a-SiO2 (4.1 OH/nm²), band of the Si-O stretch of OH bonded to Si (mixed with the symmetric Si-O stretch of OH bonded to Si; motion of the slab's own bonds; the 3rd highest in wavenumber of 3 such; one mode per cell) at the reacting site after the step O-H* + SiMe3Cl → O-SiMe3* + HCl, 1.5 nm² supercell
functional: rev-vdW-DF2
remark: such values missed their lab check in r2SCAN+rVV10; one small patch, and a learned potential made the glass; the product may have lower forms
harmonic wavenumber: 922 cm-1